diffusive transport of indium along the Cu(111)/TiN(111) coincidence interface (TiN terminated by Ti), periodic interface cell with 4:3 surface cells, 30° between the lattices, TiN strain -2.4% × -2.4%
functional: DFT (PBEsol)
remark: the same calculation in r2SCAN missed its lab check; an idealized interface
substitutional indium energy relative to the most stable indium state there: 0.00 eV
energy of the In_Cu–V_Cu pair relative to the most stable In state there: 0.58 eV

indium diffusion in bulk body-centered cubic molybdenum
functional: DFT (PBEsol)
remark: the same calculation in r2SCAN missed its lab check
substitutional indium energy relative to the most stable indium state there: 0.00 eV
energy of the In_Mo–V_Mo pair relative to the most stable In state there: 2.42 eV